Calculated properties

Calculations on Ti₆BiN (R3̄m) with r²SCAN yield a calculated Eg^SOC of 0.00 eV. With r²SCAN, we obtain for La₂NiPdN (P4/mmm) a free-carrier plasma frequency of 3.91 eV, an RMS Fermi velocity of 4.27 ×10⁵ m/s, a product of resistivity and mean free path of 15.2 ×10⁻¹⁶ Ω m², a smallest intraband plasma frequency of 3.63 eV, a ħω_p (max) of 4.41 eV and a best-axis ρλ of 11.8 ×10⁻¹⁶ Ω m². With r²SCAN, we obtain for Sc₄CoNi₂ (R3̄m) a net magnetic moment μ of 0.0 μB per atom. With r²SCAN, we obtain for CuInHfSe₃ (Cmcm) a volume per atom of 23 A^3/atom.